Compound, System, Functional, Remark, Result
reaction Ru(EtCp)(dmpd)* → Ru(cyclo[C(CHCH3)CHCHCHCH])(dmpd)* + H* on Ru(0001) precovered with 0.6 (EtCp) per nm², "1.59 nm² cell, dmpd: 2,4-dimethylpentadienyl", harmonic transition-state theory on rev-vdW-DF2, "this method missed its lab check on clean surfaces' barriers; may be too fast, as any rise to the separated fragments isn't counted", log10 of the forward rate constant in s⁻¹ (200 °C) 10.2; log10 of the forward rate constant in s⁻¹ (300 °C) 10.7; log10 of the forward rate constant in s⁻¹ (400 °C) 11.1
elementary step C2H2* + O* → CHC* + OH* on Co(0001), -, harmonic transition-state theory on RPBE//rev-vdW-DF2, -, "log10 of the forward rate constant in s⁻¹ (200 °C, per site at unit coverages) -1.2; log10 of the forward rate constant in s⁻¹ (300 °C, per site at unit coverages) 1.4; log10 of the forward rate constant in s⁻¹ (400 °C, per site at unit coverages) 3.2; log10 of the backward rate constant in s⁻¹ (300 °C, per site at unit coverages) 6.0"
reaction iPr-amd* → CH3CH(CH2)NC(CH3)NCH(CH3)CH3* + H* on Al-terminated θ-CuAl2(001), "iPr-amd: N,N'-diisopropylacetamidinate", harmonic transition-state theory on r2SCAN+rVV10//rev-vdW-DF2, the same calculation in rev-vdW-DF2 missed its lab check on barriers, "log10 of the forward rate constant in s⁻¹ (200 °C) -0.8; log10 of the forward rate constant in s⁻¹ (300 °C) 1.5; log10 of the forward rate constant in s⁻¹ (400 °C) 3.1; log10 of the backward rate constant in s⁻¹ (300 °C, per site at unit coverages) 3.4"
splitting of TiH(NH2)F* into TiHF* + NH2* on the mixed nitrogen/titanium-terminated TiN(100) surface, -, harmonic transition-state theory on optB88-vdW//rev-vdW-DF2, the same calculation in rev-vdW-DF2 missed its lab check on barriers, "log10 of the forward rate constant in s⁻¹ (200 °C) -3.7; log10 of the forward rate constant in s⁻¹ (300 °C) -0.9; log10 of the forward rate constant in s⁻¹ (400 °C) 1.1; log10 of the backward rate constant in s⁻¹ (300 °C, per site at unit coverages) 10.4"
reaction Ir(EtCp)* → Ir* + (EtCp)* on Ir(211), -, harmonic transition-state theory on rev-vdW-DF2, "this method missed its lab check on barriers; the saddle has no imaginary mode on a rigid slab; the barrier may be too low, as DFT didn't follow the whole path; a much lower path may exist", "log10 of the forward rate constant in s⁻¹ (200 °C) -1.0; log10 of the forward rate constant in s⁻¹ (300 °C) 1.5; log10 of the forward rate constant in s⁻¹ (400 °C) 3.3; log10 of the backward rate constant in s⁻¹ (300 °C, per site at unit coverages) 1.8"
reaction AlH(N(CH3)2)2* → Al(N(CH3)2)2* + H* on Al-terminated Al3Ta(110), -, harmonic transition-state theory on RPBE//rev-vdW-DF2, no saddle was found on the path, log10 of the forward rate constant in s⁻¹ (200 °C) 6.7; log10 of the forward rate constant in s⁻¹ (300 °C) 8.1; log10 of the forward rate constant in s⁻¹ (400 °C) 9.0; log10 of the reaction probability per collision from the gas (300 °C) 0.0
MoF6* + H* → MoF5* + HF* on the Mo/N-terminated β-Mo2N(001) surface, -, harmonic transition-state theory on rev-vdW-DF2, "this method missed its lab check on barriers; the saddle has no imaginary mode on a rigid slab; a lower path, on which other bonds change too, may exist", "log10 of the forward rate constant in s⁻¹ (200 °C, per site at unit coverages) -1.6; log10 of the forward rate constant in s⁻¹ (300 °C, per site at unit coverages) 0.5; log10 of the forward rate constant in s⁻¹ (400 °C, per site at unit coverages) 2.0"
CH3CH(CH3)OH* dissociation to CH3CH(CH3)O* + H* on CO/Rh(111) with 9.9 CO species/nm², 1.01 nm² of surface per periodic cell, harmonic transition-state theory on r2SCAN+rVV10//rev-vdW-DF2, "the same calculation in rev-vdW-DF2 missed its lab check on clean surfaces' barriers; the slab's lower magnetic state isn't used; may be too fast, as any rise to the separated fragments isn't counted", "log10 of the forward rate constant in s⁻¹ (200 °C) -1.4; log10 of the forward rate constant in s⁻¹ (300 °C) 1.1; log10 of the forward rate constant in s⁻¹ (400 °C) 2.8; log10 of the reaction probability per collision from the gas (300 °C, if the layer doesn't block it) -8.3"
reaction Co(tmeda)* → Co* + tmeda* on Si-terminated CoSi2(111), tmeda: tetramethylethylenediamine, harmonic transition-state theory on r2SCAN+rVV10//rev-vdW-DF2, the same calculation in rev-vdW-DF2 missed its lab check on barriers, "log10 of the forward rate constant in s⁻¹ (200 °C) 8.1; log10 of the forward rate constant in s⁻¹ (300 °C) 9.0; log10 of the forward rate constant in s⁻¹ (400 °C) 9.6; log10 of the backward rate constant in s⁻¹ (300 °C, per site at unit coverages) 8.6"
"loss of a C atom from CH2C* to the Mo(110) surface, leaving CH2* + C*", -, harmonic transition-state theory on rev-vdW-DF2, this method missed its lab check on barriers, "log10 of the forward rate constant in s⁻¹ (200 °C) 1.1; log10 of the forward rate constant in s⁻¹ (300 °C) 3.2; log10 of the forward rate constant in s⁻¹ (400 °C) 4.7; log10 of the backward rate constant in s⁻¹ (300 °C, per site at unit coverages) 0.4"
the reaction Ti(CH3)Cl3* + Si* → Ti(CH3)Cl2* + SiCl* on Si-terminated C49-TiSi2(021) (axes a < c < b), -, harmonic transition-state theory on rev-vdW-DF2, this method missed its lab check on barriers, "log10 of the forward rate constant in s⁻¹ (200 °C, per site at unit coverages) 7.5; log10 of the forward rate constant in s⁻¹ (300 °C, per site at unit coverages) 8.2; log10 of the forward rate constant in s⁻¹ (400 °C, per site at unit coverages) 8.8"
"breakup of surface-bound CH2CC into an adsorbed CHCC fragment and one hydrogen adatom on the scandium/silicon-terminated (010) face of ScSi (c the shortest axis, b the longest)", -, harmonic transition-state theory on r2SCAN+rVV10//rev-vdW-DF2, the same calculation in rev-vdW-DF2 missed its lab check on barriers, log10 of the forward rate constant in s⁻¹ (200 °C) 1.0; log10 of the forward rate constant in s⁻¹ (300 °C) 3.2; log10 of the forward rate constant in s⁻¹ (400 °C) 4.8